First-principles data

compound; symmetry; method; result
BaMn2OTe2; Imm2; r2SCAN; "calculated density 5.11 g/cm3; energy relative to competing phases -2 meV/atom; cohesive energy 4.19 eV atom⁻¹"
Nb2Mo4O17; P-1; HSE06; "calculated smallest valence-to-conduction band separation at the same k-point 2.87 eV; calculated band gap including spin-orbit coupling 2.86 eV"